Calculated properties

We ran MACE-MPA-0 (machine-learned potential) on In3AlO6 (R3) and found that its lowest optical phonon frequency at Γ (imaginary shown as negative) is 127.7 1/cm.
We ran r²SCAN on Mg2La2Pd (I4/mmm) (+3% biaxial strain parallel to (001)) and found that its energy difference ΔE with respect to the unstrained lattice is 9.042 meV atom⁻¹ and its mean biaxial stress (tension positive) is 1.616 GPa.
We ran PBE0 on Pb2CdSSe2 (Imm2) and found that its calculated VBM–CBM gap is 1.5 eV.
We ran MGGAC on CrRh4 (I4/m) (under uniaxial strain of -1% in the [100] direction) and found that its electronic DOS in a window of about ±0.2 eV centered on the Fermi energy is 0.944 states/eV per atom, its spin polarization ratio near the Fermi energy is 24.90 % and its highest spin moment of any atom is 3.045 Bohr magnetons.
When BaMg2SbBi (P3m1) is calculated with HSE, the calculated minimum direct energy gap is 1.517 eV.
When HgF (mercurous fluoride) (I4/mmm) (8 GPa) is calculated with HSE06+D3 (remark: without LO-TO splitting), the highest Γ-point phonon frequency is 339 1/cm.
We ran r²SCAN on Li3H2F (Immm) (remark: without LO-TO splitting) and found that its highest Γ-point phonon frequency is 1043 1/cm.
When Sn2CGe (P3m1) is calculated with DFT-LDA, the electronic DOS in a window of about ±0.4 eV centered on the Fermi energy is 0.174 states/eV per atom.